Relaxed structures from a DFT study of these cases:
- C on O's site with added H near the interface of amorphous HfO2 on amorphous InGa3Zn2O8
- C on O's site near the interface of amorphous HfO2 on amorphous InGa3Zn2O8

They can include metastable forms and reference structures, such as a clean host or a free molecule. Learned potentials proposed many of the starting structures, and made any amorphous part.

A periodic cell (CGa30HHf40In10O159Zn20, charge +1), relaxed in r2SCAN:
261
Lattice="11 0 0 0 11 0 0 0 25.96" pbc="T T T"
O 6.273 8.397 0.005
Ga 0.862 4.851 0.178
O 0.63 1.326 0.371
Ga 1.805 9.354 0.538
O 4.511 5.74 0.728
O 4.289 10.973 0.663
O 0.521 8.054 0.829
O 10.262 5.827 0.944
O 3.434 8.448 0.909
Zn 4.766 1.878 0.97
In 9.746 2.416 1.089
O 7.684 9.957 1.324
Zn 7.276 0.836 1.729
O 1.822 5.495 1.674
O 7.176 5.843 1.697
Zn 7.073 7.952 1.768
In 9.779 9.797 1.821
O 1.034 10.353 1.93
Ga 1.403 1.272 2.124
O 6.21 2.591 2.135
Zn 5.708 4.553 2.051
Ga 4.502 9.751 2.091
O 3.155 2.009 2.169
Ga 0.5 6.76 2.27
O 9.021 7.77 2.319
O 0.592 3.009 2.388
In 3.463 6.744 2.445
O 9.339 0.838 2.474
O 8.891 3.694 2.542
Ga 8.894 5.577 2.503
Zn 2.619 3.824 2.682
O 5.229 8.05 2.846
O 5.771 0.028 3.019
O 1.704 7.826 3.176
O 4.244 4.866 3.359
O 3.339 10.138 3.473
Zn 7.548 2.837 3.607
O 10.582 5.772 3.556
Zn 4.059 0.991 3.677
Ga 1.501 9.639 3.718
Ga 0.167 4.046 3.891
O 10.312 9.6 3.99
O 1.171 0.717 4.061
O 8.163 6.009 4.262
In 10.082 0.759 4.497
In 9.045 7.912 4.466
Ga 6.729 10.606 4.511
O 1.902 4.257 4.561
Ga 5.449 7.82 4.693
O 7.09 8.835 4.704
O 3.496 6.866 4.859
O 8.02 0.916 4.959
O 10.237 2.919 5.017
O 6.611 3.487 5.105
Ga 3.489 5.004 5.143
O 3.703 1.895 5.275
Ga 7.22 5.128 5.518
O 1.642 9.323 5.603
O 5.901 6.373 5.705
In 1.942 1.103 6.007
O 5.909 0.151 6.076
Ga 2.77 7.999 6.092
Zn 5.084 2.809 6.177
O 9.707 7.844 6.442
O 4.59 8.631 6.357
O 10.808 0.269 6.553
Zn 10.994 9.264 6.642
Ga 7.497 1.056 6.793
Ga 10.489 3.279 6.789
O 4.088 4.452 6.819
O 7.959 5.133 7.235
Ga 4.795 10.276 7.206
O 1.115 2.559 7.287
O 10.568 5.041 7.253
Zn 5.681 7.192 7.382
O 3.092 10.946 7.43
O 9.118 2.248 7.588
O 6.337 2.264 7.603
Ga 9.198 6.485 7.563
O 2.03 7.359 7.658
O 8.317 10.688 7.817
Ga 9.947 0.534 8.229
Zn 0.995 5.767 8.167
O 7.384 7.524 8.361
O 0.395 9.77 8.641
In 7.733 3.577 8.662
Ga 4.22 4.582 8.727
O 4.524 6.585 8.827
O 5.81 10.182 8.751
Ga 7.528 9.322 8.947
Ga 2.213 10.218 8.884
Zn 1.854 2.469 8.978
O 10.217 6.854 9.134
Zn 5.51 1.526 9.236
O 3.832 2.783 9.16
Ga 2.832 7.312 9.392
O 2.396 5.362 9.53
O 3.496 9.064 9.533
O 6.03 4.591 9.56
O 2.036 0.637 9.982
Ga 10.694 8.641 9.992
O 9.957 0.987 10.055
O 7.253 2.007 10.086
In 6.238 6.621 10.103
O 8.977 9.341 10.14
O 8.812 4.299 10.442
O 1.328 7.776 10.542
Ga 4.923 9.788 10.639
O 1.231 2.942 10.737
Ga 9.736 5.906 10.697
O 6.564 8.661 10.699
O 4.928 0.624 10.825
Ga 8.353 0.847 11.026
Zn 0.549 0.399 11.136
In 3.353 1.887 11.238
Ga 1.908 4.625 11.288
Zn 7.248 3.43 11.529
O 0.144 5.114 11.601
O 3.587 3.952 11.674
O 5.183 6.591 11.863
O 0.151 9.584 11.894
In 10.29 3.074 11.982
Ga 8.102 8.771 12.004
C 9.32 7.153 12.165
O 4.316 9.247 12.296
O 7.774 10.617 12.285
Ga 1.225 8.037 12.421
O 8.352 2.057 12.49
Ga 4.729 5.008 12.552
H 8.633 6.475 12.706
O 10.968 1.243 12.791
O 6.25 4.074 12.941
O 2.155 6.349 12.857
O 2.798 0.896 12.96
O 10.514 7.248 13.019
Zn 5.549 8.056 13.175
O 1.334 3.644 13.348
Zn 10.376 10.426 13.48
Zn 3.425 10.164 13.644
O 9.746 4.171 13.739
O 7.364 8.209 13.693
Hf 0.34 5.424 13.806
Hf 7.378 0.814 14.116
Hf 1.507 1.851 14.144
O 1.956 8.58 14.118
O 4.351 5.243 14.394
O 5.658 2.032 14.726
Hf 3.135 6.898 14.746
Zn 8.32 6.885 14.76
O 8.917 10.694 14.751
Hf 5.841 4.026 15.021
O 4.803 7.987 14.995
O 0.549 10.929 15.092
O 8.37 2.149 15.346
O 6.082 10.632 15.258
O 7.478 5.1 15.354
O 1.659 5.596 15.383
O 10.101 5.954 15.483
O 3.267 10.532 15.525
O 2.916 2.353 15.55
O 0.163 2.383 15.659
Hf 9.283 4.007 15.791
Hf 9.889 0.883 16.121
Hf 4.565 0.964 16.139
Hf 1.504 9.491 16.182
O 7.766 7.636 16.446
Hf 6.105 8.883 16.435
O 2.578 7.662 16.623
O 10.904 8.131 16.71
O 5.534 4.062 16.996
O 10.976 4.199 17.105
Hf 0.682 6.266 17.079
Hf 1.8 3.057 17.16
O 10.142 10.424 17.506
O 5.943 1.279 17.594
O 8.454 4.412 17.619
O 5.365 7.26 17.586
Hf 6.873 5.783 17.808
Hf 9.107 8.527 17.804
O 7.487 9.781 17.827
O 9.472 1.907 17.876
O 3.505 1.98 17.923
O 4.904 9.811 17.865
O 2.159 10.111 17.901
O 2.198 4.88 18.032
Hf 3.621 8.153 18.446
O 1.021 1.777 18.478
Hf 5.304 2.941 18.766
O 8.202 6.926 18.835
Hf 10.012 3.721 18.912
O 10.725 5.842 18.905
O 1.613 7.581 19.004
Hf 6.409 0.012 19.204
Hf 10.072 0.478 19.249
Hf 2.689 0.55 19.318
O 6.042 4.904 19.392
O 10.113 8.511 19.568
O 3.789 6.549 19.714
O 6.922 2.174 19.776
Hf 1.762 5.684 19.93
O 4.644 0.964 19.985
O 3.253 9.491 20.098
O 8.357 10.853 20.105
O 8.807 4.577 20.247
O 0.774 10.857 20.182
O 0.704 3.937 20.285
O 4.237 3.479 20.425
O 9.852 2.138 20.454
Hf 9.456 6.537 20.492
Hf 0.946 8.836 20.548
O 6.143 9.78 20.904
O 2.37 1.675 21.098
Hf 4.738 5.371 21.164
Hf 7.61 3.286 21.311
O 0.402 6.835 21.286
O 8.085 7.738 21.38
Hf 0.556 2.329 21.526
O 2.638 5.593 21.75
Hf 8.091 9.681 21.818
Hf 4.375 9.076 21.86
O 10.279 9.524 21.939
Hf 4.223 2.042 21.988
O 6.632 4.933 21.977
O 5.3 7.213 22.021
O 2.288 8.463 22.146
O 6.236 2.154 22.501
O 9.125 5.715 22.484
O 4.231 10.991 22.516
O 8.712 2.814 22.941
O 4.244 3.99 22.893
Hf 7.223 6.709 22.961
O 0.481 3.5 23.121
Hf 1.631 6.784 23.081
O 0.436 0.956 23.213
O 7.157 8.757 23.486
O 8.669 10.788 23.504
Hf 10.667 10.178 23.758
Hf 9.66 4.381 23.875
O 3.171 1.732 24.016
O 0.317 8.221 23.966
O 4.265 8.94 24.011
Hf 7.107 2.208 24.414
O 3.096 6.367 24.406
O 0.303 5.802 24.511
O 5.783 5.974 24.461
Hf 3.925 10.877 24.553
O 6.064 0.329 24.692
Hf 1.273 2.185 24.661
O 8.449 6.635 24.742
Hf 4.138 4.487 24.779
O 1.913 10.305 24.945
O 8.025 3.949 25.049
Hf 7.488 9.97 25.155
O 5.423 3.013 25.404
Hf 10.183 7.368 25.397
Hf 4.622 7.468 25.351
O 10.672 3.492 25.524
O 2.326 3.83 25.468
O 9.599 9.43 25.516
Zn 7.194 5.5 25.796
O 8.204 1.288 25.894

A periodic cell (CGa30HHf40In10O159Zn20, charge +1), relaxed in r2SCAN:
261
Lattice="11 0 0 0 11 0 0 0 25.96" pbc="T T T"
O 6.28 8.39 0.01
Ga 0.855 4.844 0.201
O 0.621 1.332 0.39
Ga 1.799 9.362 0.565
O 4.506 5.736 0.737
O 4.268 10.986 0.669
O 0.488 8.087 0.844
O 3.436 8.455 0.918
Zn 4.76 1.884 0.995
O 10.264 5.84 0.955
In 9.728 2.434 1.097
O 7.694 9.959 1.322
Zn 7.276 0.849 1.715
O 1.819 5.513 1.683
O 7.166 5.861 1.715
Zn 7.067 7.97 1.794
In 9.781 9.801 1.836
O 1.039 10.372 1.96
Ga 1.397 1.293 2.14
O 6.214 2.618 2.142
Zn 5.698 4.571 2.088
Ga 4.485 9.771 2.103
O 3.15 2.025 2.19
Ga 0.497 6.781 2.276
O 0.582 3.033 2.389
O 9.013 7.78 2.354
O 9.333 0.855 2.476
Ga 8.884 5.619 2.532
In 3.458 6.764 2.467
O 8.898 3.729 2.558
Zn 2.614 3.839 2.704
O 5.219 8.076 2.872
O 5.763 0.053 2.98
O 1.705 7.859 3.159
O 4.223 4.896 3.382
O 3.341 10.164 3.503
Zn 7.549 2.869 3.618
O 10.58 5.806 3.569
Zn 4.051 1.012 3.712
Ga 1.502 9.66 3.75
Ga 0.141 4.071 3.884
O 10.292 9.639 4.005
O 1.161 0.76 4.085
O 8.165 6.049 4.296
In 10.072 0.796 4.509
In 9.052 7.943 4.515
Ga 6.739 10.642 4.462
O 1.875 4.256 4.576
Ga 5.434 7.877 4.727
O 7.089 8.881 4.715
O 8.005 0.977 4.931
O 3.449 6.891 4.886
O 10.209 2.977 5.038
O 6.603 3.552 5.099
Ga 3.439 5.045 5.165
O 3.678 1.981 5.271
Ga 7.204 5.188 5.551
O 1.601 9.302 5.61
O 5.874 6.424 5.725
O 5.845 0.245 5.96
In 1.891 1.28 6.017
Ga 2.74 8.011 6.14
Zn 5.052 2.925 6.157
O 4.557 8.678 6.356
O 9.719 7.895 6.493
O 10.801 0.332 6.577
Ga 7.416 1.133 6.742
Zn 10.99 9.322 6.684
Ga 10.414 3.426 6.802
O 4.057 4.54 6.849
Ga 4.705 10.386 7.082
O 1.033 2.69 7.299
O 7.917 5.189 7.278
O 10.505 5.167 7.333
O 3.001 0.019 7.389
Zn 5.64 7.187 7.434
O 6.292 2.344 7.567
O 9.069 2.332 7.58
Ga 9.094 6.614 7.666
O 2.04 7.42 7.742
O 8.274 10.77 7.754
Ga 9.882 0.647 8.193
O 7.393 7.629 8.222
Zn 0.919 5.878 8.289
O 5.732 10.402 8.596
In 7.681 3.631 8.68
O 0.373 9.776 8.671
Ga 4.173 4.647 8.774
Ga 7.398 9.411 8.751
O 4.562 6.653 8.935
Ga 2.164 10.322 8.881
Zn 1.715 2.642 9.012
Zn 5.401 1.597 9.147
O 3.707 2.858 9.138
O 10.116 6.884 9.319
Ga 2.867 7.382 9.473
O 5.95 4.563 9.598
O 2.365 5.452 9.59
O 3.425 9.187 9.617
O 1.897 0.761 9.951
O 9.869 0.977 10.038
Ga 10.72 8.651 10.023
O 7.138 2.066 10.07
O 8.915 9.274 10.068
In 6.291 6.578 10.287
O 6.4 8.85 10.426
O 8.821 4.21 10.481
O 1.347 7.803 10.623
Ga 4.856 9.943 10.609
O 4.807 0.756 10.748
O 1.101 3.121 10.764
Ga 9.501 5.944 10.871
Ga 8.295 1.043 11.022
Zn 0.457 0.429 11.136
In 3.241 1.983 11.202
Ga 1.824 4.799 11.363
Zn 7.115 3.499 11.504
Ga 7.859 9.123 11.557
O 3.487 3.998 11.7
O 0.011 5.301 11.722
C 7.913 6.548 11.831
O 0.041 9.574 11.849
O 4.841 6.7 11.873
In 10.246 3.171 12.034
O 7.668 10.772 12.246
O 4.739 9.531 12.403
O 8.283 2.168 12.523
H 7.669 5.69 12.457
Ga 1.163 8.029 12.498
Ga 4.627 5.055 12.568
O 7.758 7.72 12.738
O 10.922 1.289 12.799
O 2.748 0.883 12.901
O 2.113 6.298 12.863
O 6.162 4.137 12.974
Zn 5.625 8.001 13.095
O 1.272 3.662 13.387
O 10.644 7.388 13.44
Zn 10.377 10.429 13.461
Zn 3.513 10.224 13.61
O 9.706 4.206 13.837
Hf 0.314 5.464 13.9
O 2.171 8.641 14.005
Hf 7.382 0.891 14.134
Hf 1.523 1.867 14.126
O 4.278 5.233 14.428
O 5.693 2.049 14.74
Hf 3.199 6.939 14.717
Zn 9.196 7.516 14.662
O 8.905 10.7 14.697
O 5.009 7.922 14.901
O 0.544 10.822 15.04
Hf 5.752 4.042 15.069
O 6.133 10.63 15.268
O 8.429 2.15 15.372
O 1.697 5.686 15.405
O 2.982 2.383 15.512
O 3.327 10.553 15.515
O 7.347 5.084 15.6
O 10.112 5.939 15.65
O 0.333 2.216 15.764
Hf 9.154 4.088 15.837
O 8.01 8.062 15.982
Hf 9.916 0.847 16.117
Hf 4.575 0.991 16.142
Hf 1.592 9.485 16.154
Hf 6.16 8.884 16.422
O 2.754 7.727 16.585
O 0.005 8.12 16.665
O 5.408 3.948 17.048
O 10.964 4.129 17.085
Hf 0.702 6.216 17.116
Hf 1.807 2.992 17.162
O 5.505 7.182 17.522
O 10.106 10.387 17.499
O 5.94 1.202 17.62
O 8.43 4.256 17.73
Hf 9.137 8.504 17.735
Hf 6.832 5.59 17.829
O 9.504 1.832 17.891
O 3.487 1.885 17.904
O 4.924 9.716 17.907
O 7.473 9.662 17.914
O 2.118 10.152 17.88
O 2.192 4.824 18.027
Hf 3.701 8.066 18.447
O 1.025 1.794 18.57
O 8.246 6.85 18.61
Hf 5.264 2.832 18.826
Hf 10.05 3.644 18.923
O 10.749 5.767 18.918
O 1.659 7.504 18.955
Hf 6.4 10.939 19.233
Hf 10.066 0.42 19.264
Hf 2.662 0.514 19.339
O 6.074 4.752 19.45
O 10.14 8.444 19.521
O 3.847 6.453 19.681
O 6.909 2.083 19.805
Hf 1.78 5.614 19.937
O 4.619 0.929 19.996
O 3.24 9.415 20.078
O 8.354 10.799 20.113
O 0.77 10.785 20.185
O 0.719 3.905 20.335
O 8.839 4.536 20.267
O 4.171 3.44 20.448
Hf 9.462 6.506 20.448
O 9.846 2.083 20.471
Hf 0.972 8.77 20.51
O 6.125 9.747 20.934
O 2.346 1.615 21.141
Hf 4.736 5.319 21.209
Hf 7.603 3.252 21.294
O 0.408 6.798 21.26
O 8.035 7.682 21.292
Hf 0.54 2.296 21.555
O 2.653 5.593 21.756
Hf 8.094 9.625 21.809
Hf 4.356 9.044 21.875
O 10.257 9.463 21.925
Hf 4.194 2.013 22.023
O 6.636 4.898 21.998
O 5.287 7.181 22.023
O 2.276 8.438 22.147
O 6.215 2.14 22.506
O 9.146 5.732 22.467
O 4.208 10.962 22.523
O 8.695 2.821 22.942
O 4.234 3.976 22.916
Hf 7.236 6.676 22.949
O 0.467 3.484 23.14
Hf 1.623 6.763 23.091
O 0.417 0.934 23.238
O 7.201 8.7 23.489
O 8.658 10.763 23.483
Hf 10.647 10.148 23.739
Hf 9.641 4.391 23.884
O 3.158 1.715 24.023
O 0.32 8.202 23.968
O 4.271 8.921 24.017
Hf 7.093 2.199 24.412
O 3.093 6.362 24.412
O 0.307 5.791 24.522
O 5.788 5.966 24.469
Hf 3.911 10.859 24.566
O 6.058 0.308 24.69
Hf 1.258 2.178 24.678
O 8.473 6.562 24.733
Hf 4.133 4.481 24.807
O 1.912 10.292 24.961
O 8.014 3.93 25.063
Hf 7.487 9.957 25.154
O 5.411 2.997 25.408
Hf 10.18 7.357 25.399
Hf 4.628 7.456 25.364
O 10.659 3.497 25.532
O 2.32 3.819 25.487
O 9.586 9.412 25.497
Zn 7.19 5.484 25.817
O 8.199 1.277 25.887

A periodic cell (CGa30HHf40In10O159Zn20, charge +2, net moment 1 μB), relaxed in r2SCAN:
261
Lattice="11 0 0 0 11 0 0 0 25.96" pbc="T T T"
Ga 0.853 4.86 0.194
O 0.597 1.317 0.356
Ga 1.801 9.345 0.538
O 4.496 5.743 0.723
O 4.281 10.979 0.66
O 0.577 7.997 0.79
O 3.441 8.455 0.912
Zn 4.742 1.886 0.972
O 10.243 5.824 0.953
In 9.711 2.427 1.077
O 7.658 9.966 1.335
Zn 7.245 0.847 1.733
O 1.804 5.493 1.696
O 7.157 5.855 1.689
Zn 7.068 7.96 1.774
In 9.751 9.829 1.83
O 0.994 10.343 1.916
Ga 1.37 1.272 2.108
O 6.194 2.599 2.134
Zn 5.69 4.561 2.056
Ga 4.487 9.756 2.092
O 3.123 2.006 2.155
Ga 0.478 6.764 2.277
O 9.038 7.791 2.294
O 0.555 3.006 2.375
In 3.441 6.754 2.447
O 9.302 0.861 2.479
Ga 8.875 5.582 2.486
O 8.877 3.701 2.55
Zn 2.588 3.817 2.674
O 5.219 8.058 2.845
O 5.746 0.035 3.02
O 1.671 7.84 3.179
O 4.214 4.859 3.346
O 3.307 10.146 3.457
Zn 7.528 2.845 3.608
O 10.549 5.783 3.566
Zn 4.03 0.992 3.665
Ga 1.469 9.652 3.713
Ga 0.12 4.045 3.871
O 1.141 0.73 4.05
O 10.289 9.621 3.997
O 8.11 6.046 4.218
In 10.056 0.778 4.496
In 9.048 7.912 4.452
Ga 6.72 10.609 4.498
O 1.853 4.24 4.554
Ga 5.452 7.838 4.688
O 7.095 8.844 4.691
O 3.468 6.862 4.827
O 8.003 0.916 4.979
O 10.195 2.938 5.025
O 6.58 3.506 5.096
Ga 3.436 5.006 5.112
O 3.678 1.916 5.249
Ga 7.178 5.16 5.474
O 1.618 9.339 5.595
O 5.873 6.403 5.723
In 1.914 1.159 5.988
Ga 2.753 8.012 6.044
O 5.89 0.14 6.062
Zn 5.053 2.829 6.154
O 4.56 8.646 6.321
O 9.72 7.831 6.428
O 10.78 0.276 6.55
Zn 10.972 9.274 6.625
Ga 7.457 1.025 6.804
Ga 10.426 3.305 6.795
O 4.016 4.46 6.783
O 7.952 5.145 7.164
Ga 4.76 10.286 7.184
O 1.046 2.567 7.295
O 10.501 5.035 7.368
Zn 5.64 7.222 7.401
O 3.066 10.983 7.4
O 6.284 2.233 7.583
O 9.063 2.267 7.607
Ga 9.138 6.529 7.584
O 2.045 7.364 7.627
O 8.298 10.684 7.867
Zn 0.997 5.808 8.092
Ga 9.928 0.566 8.204
O 7.431 7.498 8.32
In 7.605 3.644 8.568
O 0.38 9.762 8.641
Ga 4.112 4.581 8.673
O 5.787 10.088 8.705
Ga 2.188 10.261 8.844
O 4.551 6.65 8.874
Ga 7.511 9.284 8.929
Zn 1.77 2.462 8.99
O 3.728 2.768 9.132
O 10.222 6.927 9.146
Zn 5.465 1.67 9.26
Ga 2.867 7.342 9.349
O 5.848 4.518 9.38
O 2.387 5.369 9.479
O 3.44 9.114 9.526
O 1.986 0.644 9.983
O 9.952 0.945 10.035
Ga 10.745 8.643 10.005
O 7.261 2.19 10.099
In 6.381 6.45 10.068
O 8.971 9.255 10.208
O 8.234 5.006 10.35
O 1.367 7.716 10.539
O 6.559 8.617 10.633
Ga 4.93 9.783 10.556
Ga 9.754 5.992 10.675
O 4.917 0.626 10.75
O 1.262 2.956 10.786
Ga 8.348 0.991 10.984
Zn 0.518 0.315 11.119
In 3.33 1.895 11.215
Ga 1.921 4.699 11.239
Zn 7.413 3.599 11.581
O 0.062 5.033 11.567
O 3.568 3.959 11.664
O 5.397 6.458 11.881
Ga 8.03 8.917 11.858
O 0.155 9.498 11.884
In 10.516 2.972 12.18
O 4.401 9.194 12.242
O 7.682 10.76 12.22
C 9.497 7.057 12.328
O 8.55 2.187 12.402
Ga 1.329 7.996 12.393
Ga 4.782 4.916 12.542
O 0.094 1.088 12.84
O 2.154 6.233 12.799
H 8.809 6.357 12.838
O 2.926 0.889 12.964
O 6.22 3.867 12.975
O 10.621 7.235 13.096
Zn 5.629 7.977 13.11
O 1.317 3.517 13.453
O 7.524 8.169 13.476
Zn 10.402 10.334 13.503
Zn 3.558 10.139 13.595
O 9.785 4.163 13.802
Hf 0.417 5.349 13.87
Hf 7.351 0.8 14.135
O 2.065 8.513 14.058
Hf 1.62 1.681 14.238
O 4.386 5.209 14.381
Hf 3.216 6.878 14.748
O 8.918 10.694 14.71
O 5.674 1.987 14.832
Zn 8.359 6.87 14.765
O 4.921 7.938 14.942
Hf 5.851 3.991 15.057
O 0.548 10.844 15.11
O 6.128 10.588 15.239
O 8.388 2.143 15.329
O 7.491 5.094 15.307
O 1.723 5.593 15.401
O 10.144 5.952 15.501
O 3.26 10.546 15.452
O 2.98 2.34 15.602
O 0.25 2.288 15.722
Hf 9.268 4.006 15.816
Hf 9.892 0.868 16.121
Hf 4.571 0.916 16.221
Hf 1.564 9.452 16.186
O 7.819 7.729 16.366
Hf 6.114 8.887 16.476
O 2.667 7.664 16.605
O 10.953 8.139 16.721
O 5.552 4.069 17.035
O 10.983 4.186 17.089
Hf 0.695 6.254 17.093
Hf 1.805 3.038 17.188
O 10.074 10.432 17.526
O 5.974 1.272 17.633
O 8.441 4.424 17.62
O 5.397 7.272 17.616
Hf 9.116 8.535 17.807
O 4.845 9.856 17.787
O 9.486 1.927 17.864
Hf 6.849 5.758 17.88
O 7.449 9.743 17.9
O 2.144 10.146 17.883
O 3.515 1.956 17.956
O 2.196 4.873 18.04
O 1.022 1.788 18.529
Hf 3.632 8.148 18.474
Hf 5.304 2.927 18.806
O 8.204 6.933 18.811
Hf 10.02 3.73 18.921
O 10.726 5.842 18.892
O 1.631 7.58 18.989
Hf 6.445 0.04 19.266
Hf 10.093 0.506 19.258
Hf 2.696 0.548 19.356
O 6.046 4.888 19.443
O 10.122 8.497 19.57
O 3.799 6.539 19.725
O 6.934 2.173 19.804
Hf 1.771 5.686 19.942
O 4.657 0.971 20.012
O 3.272 9.494 20.089
O 8.385 10.871 20.129
O 8.79 4.587 20.224
O 0.78 10.843 20.182
O 0.699 3.955 20.291
O 4.225 3.483 20.444
O 9.849 2.16 20.465
Hf 9.459 6.54 20.49
Hf 0.937 8.832 20.56
O 6.158 9.792 20.934
O 2.364 1.683 21.113
Hf 4.727 5.367 21.214
Hf 7.625 3.298 21.337
O 0.407 6.833 21.279
O 8.086 7.737 21.369
Hf 0.552 2.356 21.548
O 2.634 5.596 21.764
Hf 8.117 9.679 21.836
Hf 4.378 9.079 21.878
O 10.294 9.525 21.946
Hf 4.217 2.05 22.017
O 6.63 4.931 22.003
O 5.307 7.22 22.029
O 2.291 8.461 22.144
O 6.233 2.163 22.507
O 9.131 5.702 22.451
O 4.214 10.995 22.52
O 4.238 4.001 22.911
O 8.704 2.837 22.972
Hf 7.237 6.708 22.96
O 0.47 3.525 23.134
Hf 1.624 6.786 23.098
O 0.437 0.968 23.213
O 7.208 8.743 23.506
O 8.687 10.791 23.515
Hf 10.681 10.187 23.774
Hf 9.633 4.423 23.917
O 3.161 1.739 24.025
O 0.298 8.219 23.961
O 4.276 8.945 24.013
Hf 7.095 2.207 24.424
O 3.098 6.38 24.406
O 0.305 5.811 24.526
O 5.787 5.98 24.462
Hf 3.91 10.882 24.559
O 6.053 0.326 24.68
Hf 1.256 2.204 24.667
O 8.489 6.533 24.716
Hf 4.128 4.497 24.805
O 1.901 10.293 24.94
O 8.027 3.915 25.112
Hf 7.488 9.989 25.168
O 5.41 3.014 25.408
Hf 10.177 7.378 25.411
Hf 4.631 7.474 25.357
O 10.669 3.501 25.531
O 2.32 3.837 25.485
O 9.603 9.428 25.537
Zn 7.175 5.483 25.797
O 8.187 1.256 25.891
O 6.292 8.391 25.956
